* cubic NiPt7 (Fm-3m, #225), -1% axial strain in the [111] direction: HSE06 (remark: doubtful) volume 14.8 Å³ per atom